Compound, Space group, Case, Functional, Remark, Result
amorphous SiO2 with 4.1 OH per nm², -, "reaction O-H* + Mo(PhEt)2 → O-Mo(PhEt)(PhEt·H)* (Mo(PhEt)2 = bis(ethylbenzene)molybdenum) at a full inhibitor layer of (dimethylamino)trimethylsilane (bound by SiMe3(NMe2) + H* → SiC3H9* + C2H7N; 2.8 per nm²), less one molecule per cell,, 1.45 nm² cell, gas at 10 Pa", transition-state theory on ωB97M-V//r²SCAN+rVV10, "not checked against measurements; a spectator ligand has slipped on or left its metal; from a constrained structure, not a true saddle; one patch of a glass that a learned potential made; the slab has a lower form; with estimated vibrations", Arrhenius activation energy for reaction from the adsorbed state (250 °C) 2.64 eV; log10 of the forward rate constant from the adsorbed state (s⁻¹) at 250 °C -12.7; common logarithm of the rate coefficient for the reverse process (per second) at 250 °C -3.5; log10 of the reaction probability at 250 °C -22.7
"Si(100)-(2×1), with one H on each dimer atom", -, "reaction Si-H* + TiBr4 → Si-Br* + TiHBr3, 1.18 nm² cell", rev-vdW-DF2//r²SCAN+rVV10, r2SCAN+rVV10 missed its lab check on barriers, reaction barrier from the adsorbed state 1.03 eV; transition-state energy referenced to the reactants at infinite separation 0.65 eV
Zr5Sb4, No. 193, relaxed using the r2SCAN functional, HSE06 hybrid DFT, -, "(ρ₀λ)_a, constant mean free path 26.9 ×10⁻¹⁶ Ω m²; resistivity–mean free path product for transport along c, constant-λ approximation 12.6 ×10⁻¹⁶ Ω m²; product of bulk resistivity and electron mean free path ρ0λ (constant λ, conductivity averaged over directions) 19.5 ×10⁻¹⁶ Ω m²"
"Hf0.5Zr0.5O2 with the monoclinic P21/c structure, La acceptors on 6.25% of the cation sublattice, O-site vacancies (1.56%) providing charge compensation", -, "in-plane cell vectors of the polar phase's (111) plane scaled by +3% biaxial strain, own orientation of lowest energy, one special quasi-random Hf15Zr15La2O63 cell", r²SCAN+rVV10, -, volume/cation 34.65 Å^3; mean in-plane stress (tensile positive) 1.0 GPa
65° (-1 1 -8)/(7 1 2) asymmetric grain boundary in C11b MoSi2, -, -, r2SCAN meta-GGA, -, site-to-nucleus distance of the largest interstitial site 2.24 Å
reaction Ti(Cp)* + H* → Ti* + CpH* on Si-terminated TiSi(210) (axes b < c < a), -, -, harmonic transition-state theory on RPBE//rev-vdW-DF2, "only an estimate, as no saddle converged", "log10 of the reverse rate constant in s⁻¹ at 300 °C, per site at unit coverages 10.6"
the reaction cyclo[CCHCHCHCH]* + O* → cyclo[CCCHCHCH]* + OH* on Ru(10-11), -, -, RPBE//rev-vdW-DF2, -, activation barrier with respect to the separately adsorbed reactants 1.60 eV
gaseous MoCl6, -, name: molybdenum hexachloride, binary-encounter-Bethe (BEB) theory on Hartree-Fock orbitals with an ωB97M-V threshold, not checked against measurements; Hartree-Fock's electronic state may differ from DFT's, electron-impact ionisation rate coefficient for Maxwellian electrons at kT = 2 eV 3.2e-16 m³/s; electron-impact ionisation rate coefficient for Maxwellian electrons at kT = 3 eV 3.3e-15 m³/s; electron-impact ionisation rate coefficient for Maxwellian electrons at kT = 5 eV 2.5e-14 m³/s; electron-impact ionisation rate coefficient for Maxwellian electrons at kT = 10 eV 1.4e-13 m³/s
an isolated pair of neutral Sc and Ni atoms, -, "lowest electronic state found, positive if the Ni end is positive", scalar-relativistic r²SCAN, -, permanent dipole moment (PDM) at R = 0.2 Å 1.38 D; permanent dipole moment (PDM) at R = 0.25 Å 1.50 D; permanent dipole moment (PDM) at R = 0.3 Å 1.15 D; permanent dipole moment (PDM) at R = 0.35 Å 0.61 D; permanent dipole moment (PDM) at R = 0.4 Å -1.92 D; permanent dipole moment (PDM) at R = 0.45 Å -3.23 D
gas-phase dissociative ionization e⁻ + 1-C4F8 → CF3CFCFCF2 + F⁺ + 2 e⁻, -, parent molecule: octafluoro-1-butene, B2GP-PLYP-D3(BJ)//ωB97X-D3(BJ), this method's mean absolute error is over its lab check's limit, thermodynamic threshold energy at 0 K 21.84 eV
OH-terminated amorphous Al2O3 (7.2 OH nm⁻²), -, "reaction O-H* + Mo(NtBu)2(NMe2)2 → O-Mo(NtBu)2(NMe2)* + HNMe2 (Mo(NtBu)2(NMe2)2 = bis(tert-butylimido)bis(dimethylamido)molybdenum) at a full inhibitor layer of bis(dimethylamino)dimethylsilane (bound by SiMe2(NMe2)2 + H* → SiC4H12N* + C2H7N; 1.8 per nm²), less one molecule per cell,, surface cell area 1.11 nm², p = 10 Pa", transition-state theory on rev-vdW-DF2//r²SCAN+rVV10, "not checked against measurements; crowded by its periodic images; from a constrained structure, not a true saddle; one patch of a glass that a learned potential made; the slab has a lower form; the top may be a constrained point on the way into the layer; with estimated vibrations", "log₁₀ of the net reaction rate per surface site (s⁻¹) at 150 °C, side reactions ignored -1.6; log₁₀ of the net reaction rate per surface site (s⁻¹) at 250 °C, side reactions ignored -2.0; log₁₀ of the net reaction rate per surface site (s⁻¹) at 350 °C, side reactions ignored -2.3"
"aqueous conversion of C6H8O7 (singlet, protonated at alcohol O and carboxyl O ×3) to C6H8O7 (singlet, closed by a hydrogen bond from an acidic OH to another of its oxygens, protonated at alcohol O and carboxyl O ×3)", -, "ligand, in any protonation state: citrate", PBE0-D3(BJ)/SMD//B3LYP-D4 with no outer waters, not checked against measurements, ΔG⦵ at 25 °C 1.1 kJ/mol
ZnO, No. 186, "I2 stacking fault on (0001), at a hole carrier density nh of 2×10^20 cm^-3", PBEsol on r²SCAN geometries, not checked against measurements, planar fault energy 53.2 mJ/m²
the reaction SiHOH* → OH* + SiH* on W(110), -, -, rev-vdW-DF2, -, "breaking O-Si bond distance at the TS 2.31 Å; imaginary frequency of the transition state (magnitude, rigid slab) 185 cm⁻¹; net Bader charge of the adsorbate at the transition state -0.58 e; ZPE correction to the forward barrier -0.01 eV"
the gas-phase dissociative electron attachment e⁻ + GeHEt → GeH⁻ + C2H5, -, -, r²SCAN-D4//ωB97X-D3(BJ), not checked against measurements, thermodynamic threshold energy at 0 K 0.98 eV
p-OSG (SiCOH) with 2 CH3 per 3 Si (cell composition Si27C18O45H54), -, "one CO2 molecule, TS geometry at one supercell's bottleneck, centred 2.68 Å from the nearest atom of the empty host, with a closest C–H contact of 2.72 Å", r²SCAN+rVV10, the glass is a bond-switching model; a lower path may be missing, 7th largest harmonic wavenumber of the guest species with the host immobilized 40 cm⁻¹
amorphous InGaZnO_x (In/Ga/Zn molar ratio 1/3/6), -, "O atom (neighbours Ga at 1.87 Å (which has 3 O), Zn at 1.89 Å (3 O), Zn at 1.91 Å (4 O); 2.96 Å from the defect) at an O vacancy (charge +1; the missing O was bonded to 1 Ga and 3 Zn; nearest metals Zn at 1.8 Å, Ga at 1.8 Å, Zn at 2.4 Å, Zn at 2.7 Å and Zn at 3.3 Å)", r2SCAN meta-GGA, a learned potential made the glass; this form is never the stable one in HSE06, site-projected s spin magnetisation (PAW sphere) 0.006 electrons; on-site p spin magnetisation within the PAW radius 0.044 electrons
OH-terminated amorphous TiO2 (4.1 OH nm⁻²), -, "reaction HfI4 → HfI3* + I*, supercell area of 1.46 nm²", HSE06-D3(BJ)//r²SCAN+rVV10, r2SCAN+rVV10 missed its lab check on barriers; one patch of a glass that a learned potential made, reaction barrier from the adsorbed state 1.01 eV; transition-state energy referenced to the reactants at infinite separation -1.76 eV
amorphous InGaZnO_x (In/Ga/Zn molar ratio 1/2/1), -, "O atom (bonded to 1 In, 2 Ga and 1 Zn; 2.93 Å from the defect) at interstitial H (charge -1; as H on metal; nearest metals Ga at 1.6 Å, Zn at 2.1 Å, Ga at 2.7 Å, Ga at 3.1 Å and Ga at 3.2 Å)", r2SCAN meta-GGA, such values missed their lab check; a learned potential made the glass; usually not the lowest form at this charge; includes a lasting rearrangement of the glass, oxygen-17 quadrupolar coupling C_Q -2.69 MHz; electric field gradient asymmetry parameter 0.49
C, Fd-3m, "vacancy of C next to a vacancy of C, charge 0, spin 1, about C2 symmetry, nucleus: C with 4 C at 1.54 to 1.55 Å, 2.43 Å from the atom with the most spin, mean of 2 alike", HSE06 hybrid DFT, the ground state is unsure; may be spin-contaminated, carbon-13 contact hyperfine coupling 14.8 MHz; dipolar ¹³C hyperfine coupling constant T (A∥ = a_iso + 2T) 2.16 MHz; N↑ − N↓ in the atom's Voronoi cell 0.033 electrons; l = 0 projected spin population in the atom's PAW sphere 0.005 electrons; spin-up minus spin-down p occupation in the atom's PAW sphere 0.021 electrons
bulk Si (Fd-3m) containing C_Si defects at a site fraction of 0.781% (3.9×10²⁰ cm⁻³), -, "periodically repeated neutral dopants, lattice constants fixed at the undoped r2SCAN values, no SOC", TASK on r²SCAN geometries, not checked against measurements, calculated undoped host band gap 1.024 eV; calculated E_LUMO − E_HOMO of the doped cell over the sampled k-points 1.017 eV
the gas-phase reaction Hf(N(CH3)2)4 → Hf(CH3NCH2)(N(CH3)2)2 + HN(CH3)2, -, -, transition-state theory on ωB97M(2)//PBE0-D3(BJ) with Lindemann falloff, the same calculation in ωB97M-V missed its lab check on main-group rates; the saddle lies below the separated products, "upper bound on the rate constant as log10(k/s⁻¹), 300 °C, 100 Pa N2 -4.1"
SiH4 on clean β-Mo2N(001), -, "molecular adsorption, coverage 0.69 nm⁻²", rev-vdW-DF2, "the same calculation in r2SCAN+rVV10 missed its lab check; the surface is metastable, as it has a lower form; at best metastable, as a reacted form is lower in r2SCAN+rVV10", "energy of adsorption, negative when adsorption is favorable -0.97 eV"
ZrCl(NH2)2 → Zr(NH2)2 + Cl (gas phase), -, -, r²SCAN-D4//ωB97X-D3(BJ), not checked against measurements; a ground state's spin is unsure, dissociation energy at 0 K 5.55 eV